{"formula": "Pb adatom on a free-standing 1H-WSe2 monolayer with a nearest-neighbour Se divacancy in the top layer", "case": "adsorbed state for incidence from below", "xc": "r²SCAN+rVV10", "Bader charge of Pb [e]": 0.59, "Hirshfeld moment of Pb [μB]": 0.74, "net spin moment [μB]": 0.0, "shortest Pb-Se distance [Å]": 2.83}